A V_{Cu}^{×} center (site 2 of 3) in Al4Cu3Ru (P4/mmm, #123) (32-atom cell) was studied in PBEsol, where its density of states within about 0.4 eV of the Fermi level equals 0.347 states/eV per atom.